Calculated properties

DFT (r2SCAN) predicts that Lu$_{10}$Mo$_3$Fe$_{15}$CoAl (space group #160) has a maximum atomic magnetic moment μ$_{max}$ of 2.58 μ_B, a μ$_{0M}$ of 0.18 T, a Fermi-level spin polarization magnitude of 8 % and a magnetic energy difference ΔE = E$_{other}$ − E$_{FM}$ (lowest-energy other order) of -83 meV per magnetic atom.